First-principles data

GaAs (gallium arsenide), C(As)–As(Ga) center, charge +1, atom: Ga with 1 C at 2.12 Å and 3 As at 2.50 to 2.52 Å, 2.1 Å from the defect; PBEsol ΔSCF on r²SCAN geometries (remark: such values missed their lab check, which had only other elements; one k-point can split like atoms by about 0.3 eV); binding-energy shift of the Ga 2p photoemission peak from its position in the defect-free material: 0.24 eV
amorphous Al2O3 on amorphous InGaZnO4, Ga atom (bonded to 4 O at 1.80 to 1.94 Å; bonded to the added O; 5.4 Å into the amorphous InGaZnO4 from the interface) at interstitial O (charge 0; 5.3 Å into the amorphous InGaZnO4 from the interface) in a stack; HSE06 ΔSCF (remark: atoms' shifts narrowly missed their lab check; one small model of the interface; includes a wider rearrangement of the stack); defect-induced shift in the Ga 2p binding energy of the same atom: 0.14 eV
amorphous In-Ga-O with In:Ga = 1:5, Ga atom (neighbours O at 1.85, 1.89, 2.00 and 2.04 Å; H at 1.60 Å; nearest metal Ga at 2.92 Å; 1.6 Å from the defect) at an O vacancy with one H 4.1 Å away (charge +1; as H on metal; the missing O was bonded to 3 Ga; the metals nearest to the vacant site are Ga at 2.2 Å, Ga at 2.6 Å, Ga at 2.9 Å, Ga at 3.1 Å and Ga at 3.1 Å); r²SCAN ΔSCF (remark: not checked against measurements; a learned potential made the glass; without the cell's charged background, about 0.2 eV higher per unit of positive charge); Ga 2p BE shift vs. mean Ga BE of the defect-free film: -0.25 eV
amorphous Ga-Zn oxide (Ga:Zn = 5:1), Ga atom (with a share of the trapped electrons; neighbours O at 1.88, 1.91 and 1.94 Å; nearest metal Ga at 2.76 Å; 1.49 Å from the defect) at an O vacancy with one H 2.4 Å away (charge -1; as H on metal; the missing O was bonded to 3 Ga; the metals nearest to the vacant site are Ga at 1.5 Å, Ga at 1.7 Å, Ga at 2.1 Å, Ga at 3.1 Å and Zn at 3.4 Å); r²SCAN ΔSCF (remark: not checked against measurements; a learned potential made the glass; metals trap two of the electrons; without the cell's charged background, about 0.2 eV higher per unit of positive charge); Ga 2p BE shift vs. mean Ga BE of the defect-free film: -0.96 eV
amorphous In-Ga-Zn-O (In:Ga:Zn = 2:3:1), Ga atom (neighbours O at 1.84, 1.88 and 1.88 Å; H at 1.54 Å; nearest metal Ga at 2.96 Å; 1.54 Å from the defect) at an O vacancy holding one H (charge -1; as H on metal; the missing O was bonded to 1 In and 2 Ga; nearest metals Ga at 1.7 Å, In at 1.8 Å, Ga at 2.1 Å, Ga at 3.0 Å and Ga at 3.5 Å); r²SCAN ΔSCF (remark: not checked against measurements; a learned potential made the glass; the structure isn't a minimum in HSE06; metals trap two of the electrons, and in HSE06 such forms are almost never as stable as charge +1; includes a lasting rearrangement of the glass; without the cell's charged background, about 0.2 eV higher per unit of positive charge); Ga 2p BE shift vs. mean Ga BE of the defect-free film: 0.17 eV
amorphous In-Ga-O with In:Ga = 1:2, Ga atom (with a share of the trapped electrons; neighbours O at 1.87, 1.89, 1.96 and 1.98 Å; nearest metal In at 2.71 Å; 1.7 Å from the defect) at an O vacancy (charge 0; the missing O was bonded to 1 In and 2 Ga; nearest metals Ga at 1.7 Å, In at 1.8 Å, Ga at 2.4 Å, Ga at 3.4 Å and Ga at 3.4 Å); LAK ΔSCF on r²SCAN geometries (remark: not checked against measurements; a learned potential made the glass; it may ionize in a larger cell); Ga 2p BE shift vs. mean Ga BE of the defect-free film: -1.15 eV
amorphous In-Ga-Zn-O (In:Ga:Zn = 1:4:1), Ga atom (with a share of the trapped electrons; neighbours O at 1.88, 1.92 and 1.94 Å; nearest metal Ga at 2.56 Å; 1.84 Å from the defect) at an O vacancy holding one H (charge -1; as H on metal; the missing O was bonded to 3 Ga and 1 Zn; nearest metals Ga at 1.5 Å, Ga at 1.8 Å, Zn at 2.2 Å, Ga at 2.4 Å and Zn at 3.4 Å); r²SCAN ΔSCF (remark: not checked against measurements; a learned potential made the glass; it may ionize in a larger cell; metals trap two of the electrons, and in HSE06 such forms are almost never as stable as charge +1; without the cell's charged background, about 0.2 eV higher per unit of positive charge); Ga 2p BE shift vs. mean Ga BE of the defect-free film: -0.88 eV
amorphous Ga-Zn oxide (Ga:Zn = 2:1), Ga atom (with a share of the trapped electrons; neighbours O at 1.85, 1.88 and 1.97 Å; nearest metal Ga at 2.65 Å; 1.42 Å from the defect) at an O vacancy (charge 0; the missing O was bonded to 2 Ga and 1 Zn; nearest metals Ga at 1.4 Å, Ga at 1.5 Å, Zn at 2.1 Å, Zn at 3.1 Å and Ga at 3.1 Å); HSE06 ΔSCF on r²SCAN geometries (remark: not checked against measurements; a learned potential made the glass); Ga 2p BE shift vs. mean Ga BE of the defect-free film: -0.42 eV
non-crystalline InGaZnO₄, Ga atom (with a share of the trapped electrons; neighbours O at 1.91, 1.98 and 1.98 Å; nearest metal Ga at 2.54 Å; 1.79 Å from the defect) at an O vacancy holding one H (charge -1; as H on metal; the missing O was bonded to 1 In and 2 Ga; nearest metals Ga at 1.7 Å, Ga at 1.8 Å, In at 2.4 Å, Zn at 2.8 Å and Zn at 3.2 Å); HSE06 ΔSCF on r²SCAN geometries (remark: not checked against measurements; a learned potential made the glass; metals trap two of the electrons, and in HSE06 such forms are almost never as stable as charge +1; without the cell's charged background, about 0.2 eV higher per unit of positive charge); Ga 2p BE shift vs. mean Ga BE of the defect-free film: -0.36 eV
non-crystalline Ga₂O₃, Ga atom (neighbours O at 1.84, 1.87, 1.95 and 2.31 Å; H at 1.67 Å; nearest metal Ga at 3.15 Å; 1.67 Å from the defect) at an O vacancy holding one H (charge +1; as H on metal; the missing O was bonded to 3 Ga; nearest metals Ga at 1.7 Å, Ga at 2.1 Å, Ga at 2.3 Å, Ga at 3.3 Å and Ga at 3.3 Å); r²SCAN ΔSCF (remark: not checked against measurements; a learned potential made the glass; without the cell's charged background, about 0.2 eV higher per unit of positive charge); Ga 2p BE shift vs. mean Ga BE of the defect-free film: 0.20 eV
amorphous In-Ga-Zn oxide (In:Ga:Zn = 1:3:2), Ga atom (with a share of the trapped electrons; neighbours O at 1.88, 1.88 and 1.90 Å; nearest metal Zn at 2.49 Å; 1.61 Å from the defect) at an O vacancy with one H 3.6 Å away (charge -1; as H on metal; the missing O was bonded to 1 Ga and 3 Zn; the metals nearest to the vacant site are Zn at 1.2 Å, Ga at 1.6 Å, Zn at 2.4 Å, Ga at 3.0 Å and Ga at 3.5 Å); r²SCAN ΔSCF (remark: not checked against measurements; a learned potential made the glass; metals trap two of the electrons, and in HSE06 such forms are almost never as stable as charge +1; without the cell's charged background, about 0.2 eV higher per unit of positive charge); Ga 2p BE shift vs. mean Ga BE of the defect-free film: -0.66 eV
pseudomorphic Al0.25Ga0.75N on GaN(0001), Ga atom (bonded to 3 N at 1.86 to 1.87 Å; 2.4 Å from the defect's centre; 0.8 Å into the GaN from the interface at the Ga face (0001) of GaN) at an N vacancy (charge +3; 1.6 Å into the GaN from the interface at the Ga face (0001) of GaN) in a stack; PBEsol ΔSCF on HSE06 geometries (remark: atoms' shifts narrowly missed their lab check; one small model of the interface; the alloy is an ordered stand-in; a final state kept from drawing electrons into an empty level); ΔBE(Ga 2p) vs. the interior average of defect-free GaN: 1.76 eV; initial-state Ga 2p CLS vs. the mean line of the defect-free GaN interior: 1.99 eV; screening part of ΔBE(Ga 2p) vs. avg. BE inside defect-free GaN: -0.23 eV
GaN (gallium nitride), S(N)–Be(Ga) center, charge 0, atom: Ga with 3 N at 1.91 to 1.92 Å and 1 S at 2.24 Å, 2.2 Å from the defect; PBEsol ΔSCF on r²SCAN geometries (remark: such values missed their lab check, which had only other elements); binding-energy shift of the Ga 2p photoemission peak from its position in the defect-free material: 0.27 eV
amorphous In-Ga-Zn-O (In:Ga:Zn = 1:2:1), metal with a share of the trapped electrons at an O vacancy holding one H (charge -1; with two electrons trapped on metals); r²SCAN ΔSCF (remark: not checked against measurements; a learned potential made the glass; without the cell's charged background, about 0.2 eV higher per unit of positive charge; some sites may ionize in a larger cell; some sites aren't minima in HSE06; some sites include a lasting rearrangement of the glass; most sites are probably less stable than at charge +1); ΔE_B(Ga 2p) relative to the Ga average in the defect-free film (mean of 21 sites where the atom is Ga): -0.65 eV; lowest shift in Ga 2p core-electron binding energy (ΔCEBE) among 21 gallium sites, measured from the gallium mean in the defect-free film: -1.05 eV; Ga 2p core-level binding energy shift relative to the Ga average in the defect-free film (maximum over 21 sites where the atom is Ga): -0.34 eV; ΔE_B(In 3d) relative to the In average in the defect-free film (mean of 22 sites where the atom is In): -0.50 eV; lowest shift in In 3d core-electron binding energy (ΔCEBE) among 22 indium sites, measured from the indium mean in the defect-free film: -0.88 eV; In 3d core-level binding energy shift relative to the In average in the defect-free film (maximum over 22 sites where the atom is In): 0.15 eV
amorphous InGaZnO₄ capped with amorphous SiO₂ (model no. 2), Ga atom (bonded to 4 O at 1.80 to 1.89 Å; 3.4 Å from the defect's centre; 3.4 Å into the amorphous InGaZnO4 from the interface) at an O vacancy with added F (charge +1; 4.0 Å into the amorphous InGaZnO4 from the interface) in a stack; r²SCAN ΔSCF on HSE06 geometries (remark: atoms' shifts narrowly missed their lab check; one small model of the interface; includes a wider rearrangement of the stack; atoms move off their sites); defect-induced shift in the Ga 2p binding energy of the same atom: 0.30 eV
amorphous In-Ga-Zn-O (In:Ga:Zn = 3:2:1), Ga atom (with a share of the trapped electrons; neighbours O at 1.90, 1.94, 1.96 and 2.14 Å; nearest metal In at 2.60 Å; 2.17 Å from the defect) at an O vacancy with one H 2.3 Å away (charge -1; as H on metal; the missing O was bonded to 2 In and 2 Ga; the metals nearest to the vacant site are In at 1.8 Å, Ga at 2.2 Å, In at 2.4 Å, Ga at 2.4 Å and In at 2.8 Å); LAK ΔSCF on r²SCAN geometries (remark: not checked against measurements; a learned potential made the glass; metals trap two of the electrons, and in HSE06 such forms are almost never as stable as charge +1; without the cell's charged background, about 0.2 eV higher per unit of positive charge); Ga 2p BE shift vs. mean Ga BE of the defect-free film: 0.00 eV